Simulation summary

At the r²SCAN level, an isolated Sr solute atom in monoclinic ScZr$_{5}$N$_{6}$ [C2/m] shows an E$_{sol}$(Sr) of -0.21 eV, a ΔH$_{sol}$(Sr) at saturation of 1.16 eV and a V(cell with one Sr solute) − V(pristine cell) of 8.2 Å³. According to r²SCAN, trigonal Zr$_{16}$In$_{8}$ON$_{7}$ [P$\bar{3}$m1] (no spin) has a D$_{calc}$ of 7.41 g/cm3, a cohesive energy of 5.84 eV atom⁻¹ and an electronic DOS g(E$_{F}$) of 0.411 per eV per atom. According to r²SCAN, the (20$\bar{1}$) monoclinic Cu$_{2}$MgIn$_{2}$S$_{5}$ surface [Cm] has a surface energy of 0.60 J m-2. At the PBEsol level, the (31$\bar{1}$) monoclinic Ni$_{5}$B$_{2}$ surface [C2/c] (no spin) shows a work function of 4.85 eV. At the r²SCAN level, tetragonal NaErF$_{4}$ [I4$_{1}$/amd] shows a formation energy per atom of -4.03 eV atom⁻¹. According to r2SCANh, cubic Sc$_{4}$C$_{3}$ [I$\bar{4}$3d] has a formation energy per atom of -0.66 eV atom⁻¹. According to r²SCAN, rhombohedral B4C [R-3m] has a total magnetic moment per atom of 0.00 μB per atom. According to r²SCAN, tetragonal Sc$_{3}$UN$_{4}$ [I4/mmm] has an elongation ratio of the Wulff shape of 1.07, an equilibrium crystal shape (ECS) flatness of 1, a ⟨γ⟩_Wulff of 1.26 J m-2 and a 5 nm particle formation energy of -1.823 eV atom⁻¹. At the r²SCAN level, orthorhombic SmNb$_{2}$N$_{4}$ [Cmcm] shows a D$_{calc}$ of 7.74 g/cm3, a decomposition energy (negative if stable) of -79 meV/atom and an electronic DOS g(E$_{F}$) of 0.18 per eV per atom. According to r²SCAN, the (10$\bar{1}$4) rhombohedral Y$_{2}$CTe surface [R$\bar{3}$m] has a work function of 3.64 eV. According to r2SCAN+U, Zn3Mo2O9 [P21/m] has a G-modulus of 28 GPa and a Young's modulus of 71 GPa. According to r²SCAN, orthorhombic Nd$_{2}$TcN$_{3}$ [Immm] (remark: 4f levels left out) has a calculated band gap E$_{g}$ of 0.00 eV. At the r²SCAN level, orthorhombic La$_{3}$Pd$_{2}$Al$_{9}$ [Imm2] shows a total magnetic moment per atom of 0.00 μB per atom. At the HSE06 level, Ag2AuSbS4 [I-42m] shows a calculated band gap E$_{g}$ of 0.79 eV. Experimentally, Ta3AlC2 (P63/mmc) has a density of 12.2 g/cm³ (theoretical density from lattice parameters). At the LDA level, Ta$_{3}$AlC$_{2}$ MAX phase shows a D$_{calc}$ of 12.85 g/cm3, a decomposition energy (negative if stable) of -14 meV/atom and an electronic DOS g(E$_{F}$) of 0.09 per eV per atom. At the r²SCAN level, monoclinic Sr$_{2}$Mg$_{2}$As$_{3}$ [C2/m] shows a formation energy per atom of -1.17 eV atom⁻¹. At the r²SCAN level, the (100) surface of BeSnP2 [I-42d] shows a surface energy of 0.99 J m-2. According to r²SCAN, the (001) orthorhombic Ho$_{4}$Ga$_{3}$Ge surface [Pmm2] (remark: on the first side of (001), next to Ga and Ho) has a DFT-r2SCAN reaction barrier for N$_{2}$ dissociation from the adsorbed molecular precursor of 0.92 eV, a DFT-r2SCAN reaction barrier for N$_{2}$ dissociation starting from the free molecule and clean surface of 0.16 eV, a r2SCAN energy of N$_{2}$ fragments coadsorbed on neighboring sites of -2.04 eV and a TS energy for N$_{2}$ bond scission calculated with the r2SCAN meta-GGA of 0.165 eV. According to r²SCAN, Hf3TiSn4O12 [Pm] has a bulk modulus B of 124 GPa. According to r²SCAN, monoclinic Hf$_{6}$C$_{5}$S [C2/m] has a formation energy per atom of -1.16 eV atom⁻¹. At the r²SCAN level, MgNi2F6 [P42/mnm] shows a site magnetic moment (max.) of 1.72 μ_B, a saturation magnetisation μ_0M_s of 0.00 T and an energetic preference for ferromagnetism over the lowest-lying alternative ordering of -12 meV per magnetic atom. According to r²SCAN, a neutral O vacancy in trigonal In$_{2}$Ga$_{4}$O$_{9}$ [P$\bar{3}$c1] has a vacancy-induced Δμ$_{tot}$ of 0.00 μ_B. At the r²SCAN level, the (110) surface of PbHfO3 [I4/m] shows an ionization potential (IP) of 5.32 eV. According to r2SCAN+rVV10, tetragonal AgHg$_{2}$InTe$_{4}$ [I$\bar{4}$] has a bulk modulus B of 44 GPa.